PbNbO3 in Pm-3m, cubic, -2.4% (001) biaxial strain / PET-OMAD-S (machine-learned potential) / elastic strain energy: 18.67 meV atom⁻¹ / mean in-plane stress σ_∥ (positive = tensile): -9.998 GPa
TiGeSi in F222, +3% uniaxial strain along [001] / GGA-PBE (remark: doubtful) / elastic strain energy: 13.22 meV atom⁻¹
HfTi3N4 in P4/mmm, tetragonal, -1% (001) biaxial strain / GFN1-xTB (tight binding) / elastic strain energy: 2.705 meV atom⁻¹ / mean in-plane stress σ_∥ (positive = tensile): -4.964 GPa
Nb5Si3 (pentaniobium trisilicide) in I4/mcm, tetragonal, +3% (001) biaxial strain, out-of-plane dimension fixed / CHGNet 0.3.0 (machine-learned potential) / elastic strain energy: 30.24 meV atom⁻¹ / mean in-plane stress σ_∥ (positive = tensile): 9.430 GPa
Ga5AlP6 in Cm, monoclinic, -1% (001) biaxial strain / GFN1-xTB (tight binding) / elastic strain energy: 2.140 meV atom⁻¹ / mean in-plane stress σ_∥ (positive = tensile): -1.578 GPa
SiO2 in P6222, +3% shear strain between [11-20] and [1-100] / PET-OMAD-S (machine-learned potential) / elastic strain energy: 2.023 meV atom⁻¹ / shear stress: 1.558 GPa
HfTiO4 in C2, -2% biaxial strain in the (001) plane / optB88-vdW / elastic strain energy: 7.134 meV atom⁻¹ / mean in-plane stress σ_∥ (positive = tensile): -3.991 GPa
AsSbSTe2, two-dimensional structure, strained +1.5% along both in-plane axes / PET-MAD-S 1.6 (machine-learned potential) / elastic strain energy: 3.169 meV atom⁻¹ / mean in-plane 2D stress (positive = tensile): 1.175 N/m
ScPb2TaO6 in Amm2, orthorhombic, uniaxially strained by +1% along [001], zero transverse strain / GGA-PBEsol / elastic strain energy: 0.675 meV atom⁻¹ / axial stress under uniaxial loading (tensile positive): 1.612 GPa
Mo7W in Im-3m, cubic, uniaxially strained by -3% along [001], zero transverse strain / EAM (force field) / elastic strain energy: 21.55 meV atom⁻¹ / axial stress under uniaxial loading (tensile positive): -14.74 GPa
FePtNi6 in Fm-3m, cubic, -1% (111) biaxial strain / MACE-MPA-0 (machine-learned potential) / elastic strain energy: 3.333 meV atom⁻¹ / mean in-plane stress σ_∥ (positive = tensile): -4.655 GPa
InAlO3 in R3c, rhombohedral, +1.5% (11-20) biaxial strain / GGA-PBEsol / elastic strain energy: 4.312 meV atom⁻¹ / mean in-plane stress σ_∥ (positive = tensile): 4.639 GPa
PtCrO2 in C2/m, -1.5% uniaxial strain along [001] / SevenNet-l3i5 (machine-learned potential) (remark: doubtful) / elastic strain energy: 1.969 meV atom⁻¹ / axial stress under uniaxial loading (tensile positive): -3.418 GPa
W4Mo in R-3m, rhombohedral, -1% (0001) biaxial strain / PET-OMAD-S (machine-learned potential) / elastic strain energy: 4.361 meV atom⁻¹ / mean in-plane stress σ_∥ (positive = tensile): -4.503 GPa
GeSi4C5 in I-4m2, +0.8% biaxial strain in the (001) plane / GFN1-xTB (tight binding) / elastic strain energy: 1.521 meV atom⁻¹ / mean in-plane stress σ_∥ (positive = tensile): 2.643 GPa
In6AlAs5Sb2 in Cm, monoclinic, uniaxially strained by +1% along [010], zero transverse strain / GGA-PBEsol / elastic strain energy: 0.811 meV atom⁻¹ / axial stress under uniaxial loading (tensile positive): 0.904 GPa
Bi2S3 (bismuth sulfide), two-dimensional structure, strained +3.6% along both in-plane axes / GGA-PBEsol / elastic strain energy: 19.39 meV atom⁻¹ / mean in-plane 2D stress (positive = tensile): 2.984 N/m
Si2GeO6 in C2, monoclinic, uniaxially strained by +0.75% along [100] / PET-OMAD-S (machine-learned potential) / elastic strain energy: 0.131 meV atom⁻¹ / axial stress under uniaxial loading (tensile positive): 0.433 GPa
MgZn5O6 in Cm, monoclinic, -3.6% (001) biaxial strain, out-of-plane dimension fixed / SevenNet-0 (machine-learned potential) / elastic strain energy: 32.00 meV atom⁻¹ / mean in-plane stress σ_∥ (positive = tensile): -12.33 GPa
NiZn5O6 in P3m1, trigonal, +2% (0001) biaxial strain / rigid-ion Morse (force field) / elastic strain energy: 4.609 meV atom⁻¹ / mean in-plane stress σ_∥ (positive = tensile): 2.922 GPa
InGaN2 in Cm, monoclinic, uniaxially strained by -1.5% along [001] / GFN1-xTB (tight binding) / elastic strain energy: 1.224 meV atom⁻¹ / axial stress under uniaxial loading (tensile positive): -1.569 GPa
B2 AuZn in Pm-3m, cubic, +2% (001) biaxial strain / GGA-PBEsol (remark: doubtful) / elastic strain energy: -1.101 meV atom⁻¹
CdZnS2 in P3m1, trigonal, -1% (0001) biaxial strain / PET-MAD-S 1.6 (machine-learned potential) / elastic strain energy: 1.499 meV atom⁻¹ / mean in-plane stress σ_∥ (positive = tensile): -1.084 GPa
BaCaHf2O6 in Pm, +0.75% uniaxial strain along [010] / PET-MAD-S 1.6 (machine-learned potential) / elastic strain energy: 0.519 meV atom⁻¹ / axial stress under uniaxial loading (tensile positive): 1.633 GPa
clinoenstatite-type magnesium metagermanate, uniaxially strained by +3.6% along [001], zero transverse strain / PET-MAD-S 1.6 (machine-learned potential) / elastic strain energy: 10.71 meV atom⁻¹ / axial stress under uniaxial loading (tensile positive): 8.565 GPa
Cd4SeTe3 in P3m1, trigonal, +2% (0001) biaxial strain, out-of-plane dimension fixed / GGA-PBE / elastic strain energy: 6.141 meV atom⁻¹ / mean in-plane stress σ_∥ (positive = tensile): 1.549 GPa
TiVP2S6, two-dimensional structure, strained +0.8% along both in-plane axes / PET-OMat-S (machine-learned potential) / elastic strain energy: 1.016 meV atom⁻¹ / mean in-plane 2D stress (positive = tensile): 0.661 N/m
Fe3CoS2Se2 in Pm, monoclinic, uniaxially strained by -1% along [100] / PET-OMat-S (machine-learned potential) / elastic strain energy: 0.722 meV atom⁻¹ / axial stress under uniaxial loading (tensile positive): -1.785 GPa
Cu2SiO4 in I41/amd, tetragonal, +2.4% (001) biaxial strain / SevenNet-l3i5 (machine-learned potential) / elastic strain energy: 10.34 meV atom⁻¹ / mean in-plane stress σ_∥ (positive = tensile): 6.457 GPa
TaW3Ag in Cm, monoclinic, uniaxially strained by -1% along [001] / PET-OMAD-S (machine-learned potential) / elastic strain energy: 1.766 meV atom⁻¹ / axial stress under uniaxial loading (tensile positive): -3.459 GPa
SnPbSi6 in R3m, -1.5% biaxial strain in the (0001) plane / GFN1-xTB (tight binding) / elastic strain energy: 4.349 meV atom⁻¹ / mean in-plane stress σ_∥ (positive = tensile): -1.912 GPa
GeSe (germanium selenide), two-dimensional structure, strained +1.5% along both in-plane axes / PET-OMat-S (machine-learned potential) (remark: doubtful: it relaxed to a cell whose proportions differ from the given one's by over 8%) / elastic strain energy: 2.793 meV atom⁻¹ / mean in-plane 2D stress (positive = tensile): 0.661 N/m